Calculated properties

An O vacancy (charge +1; the missing O was bonded to 2 In, 1 Ga and 1 Zn; nearest metals Ga at 1.9 Å, Zn at 2.0 Å, In at 2.2 Å, In at 2.3 Å and In at 3.7 Å) in amorphous InGaZnO4 (cooled at 270 K/ps) was studied in HSE06 on r²SCAN geometries (remark: not checked against measurements; a learned potential made the glass; it may ionize in a larger cell; this form is never the stable one in HSE06), where its standard deviation of the whole ESR pattern from In, Ga and H hyperfine splittings equals 196.6 mT, its standard deviation of the whole ESR pattern from In, Ga and H hyperfine splittings (without the nucleus that adds most) equals 97.7 mT and its participation ratio of the spin (as a share of a cell of about 170 atoms) equals 0.116. the gas-phase reaction SbCl2(NiPr2) → SbCl2 + NiPr2 was studied in a collision-limit estimate on ωB97M(2)//PBE0-D3(BJ) (remark: not checked against measurements), where its log10 of an upper bound on the high-pressure rate constant in s⁻¹ (200 °C) equals -6.8, its log10 of an upper bound on the high-pressure rate constant in s⁻¹ (300 °C) equals -2.1 and its log10 of an upper bound on the high-pressure rate constant in s⁻¹ (400 °C) equals 1.2. The H interstitial adjacent to Al at the Hf position (Hᵢ–Al(Hf)) in monoclinic HfO₂ (charge -1, spin 1/2, about C1 symmetry, nucleus: Hf with 7 O at 2.05 to 2.24 Å, 3.43 Å from the atom with the most spin) was studied in DD-PBE0 on HSE06 geometries (remark: hardly checked against measurements for such a metal; this charge is never the stable one; the orbital term is left out, and may be large; the isotropic part lacks core polarization), where its isotropic ¹⁷⁷Hf hyperfine coupling a equals 20.4 MHz and its axial ¹⁷⁷Hf hyperfine coupling b (A∥ = a + 2b) equals -1.03 MHz. rutile-type TiO₂ with 1 Ge substituted for Ti per 8 formula units (single-domain C2/m phase at 0 K, (001) thin film with -2% in-plane biaxial strain, axes as in undistorted rutile, a ≤ b, strain held fixed) was studied in LDA (remark: the same calculation in r2SCAN+rVV10 missed its lab check; undoped rutile TiO2 comes out much too soft), where its lowest principal static permittivity equals 97.9, its middle principal static permittivity equals 127 and its highest principal static permittivity equals 191. Within HSE06//r²SCAN+rVV10, HCl/SiO₂(0001) (α-quartz, 2.8 molecules nm⁻² adsorbed on the clean siloxane-bridged surface) (A = 1.44 nm² per surface cell) (remark: a rebuilt layer, which a real surface needn't reach) is found to have a shift of the vacuum level from the unmodified surface (against the potential deep in the slab) of -0.13 eV. Within r2SCAN, Ta (Im-3m) (in uniaxial strain normal to (100), lateral lattice held) (remark: past the first instability in r2SCAN) is found to have a lowest phonon frequency (over a small supercell's wavevectors without the translations, negative if imaginary, at 21% tensile strain) of 0.82 THz, a lowest phonon frequency (over a small supercell's wavevectors without the translations, negative if imaginary, at 24% tensile strain) of 0.16 THz, a lowest phonon frequency (over a small supercell's wavevectors without the translations, negative if imaginary, at 27% tensile strain) of -1.07 THz and a lowest phonon frequency (over a small supercell's wavevectors without the translations, negative if imaginary, at 42% tensile strain) of -1.44 THz. Within r²SCAN+rVV10, the etch step (*Si)3SiF + H2O(g) → (*Si)2SiF(OH) + *SiH (H2O breaking the Si-Si back bond) on Si(111) with one H on each top Si atom (A = 1.15 nm² per surface cell) (remark: not checked against measurements) is found to have an adsorption energy before reaction (negative if bound) of -0.21 eV and a reaction energy (from the separated reactants to the product) of -0.26 eV. (ethylcyclopentadienyl)(pyrrolyl)ruthenium adsorbed on a full inhibitor layer of butanethiol (bound by BuSH → C4H9S* + ½ H2; 5.7 per nm²) on clean Ru(0001) surface (slab cell with a surface area of 1.57 nm²) was studied in r²SCAN+rVV10, where its shortest distance from the molecule's H to an inhibitor's H equals 2.17 Å, its height of the precursor's Ru above the undisturbed layer's top heavy atom equals 3.4 Å and its net Bader charge of the adsorbed molecule equals 0.01 e. The reaction Si-O + HBr → Si-Br + H-O of one molecule with one Si-O bond in organosilicate glass (SiCOH) with one methyl group to each Si (modelled as Si22C22O33H66) (at one 1.63 Å bond picked as typical, with the attacked Si bonded to 3 O and 1 C, and the leaving O to 2 Si at an angle of 133° to the bond) was studied in r²SCAN on r²SCAN+rVV10 geometries (remark: the same calculation in r2SCAN+rVV10 missed its lab check on reaction energies; the glass is a bond-switching model), where its reaction energy (from the free gas and the empty glass, negative if favourable) equals 0.76 eV. rhombohedral InGaZnO₄ (R3m) with Al substituting for 11.1% of the In (1.4×10²¹ dopants per cm³) (Ga/Zn layer-ordered crystal, periodic neutral dopants, pristine r2SCAN cell, no SOC) was studied in r2SCAN (remark: not checked against measurements), where its shift of the valence band edge on doping (aligned at the host's cores) equals 0.013 eV, its spectral weight kept by the valence band edge equals 98 %, its share of the valence band edge on Al equals 0.0 %, its shift of the conduction band edge on doping (aligned at the host's cores) equals 0.022 eV, its spectral weight kept by the conduction band edge equals 100 % and its share of the conduction band edge on Al equals 1.1 %. Within r2SCAN, O vacancy near the amorphous HfO₂/amorphous In₂O₃ interface (d = 5.3 Å into a-In₂O₃ from interface 2, 4 In nearest neighbors, E_F − E_V(a-In₂O₃) = 0, O₂-molecule chemical potential) (remark: one site in one model; the defect moves or rebonds away from this site; not converged with the cell's size; a lower structure may be missing; not checked against measurements) is found to have a formation energy (charge +2) of -1.35 eV. Within harmonic transition-state theory on RPBE//rev-vdW-DF2, formation of cyclo[C(CHC)CHCHCHCHCH]* and H* from cyclo[C(CHCH)CHCHCHCHCH]* on the Mo(111) facet is found to have a log10 of the forward rate constant in s⁻¹ (200 °C) of 9.4, a log10 of the forward rate constant in s⁻¹ (300 °C) of 10.1, a log10 of the forward rate constant in s⁻¹ (400 °C) of 10.5 and a log10 of the backward rate constant in s⁻¹ (300 °C, per site at unit coverages) of 3.9.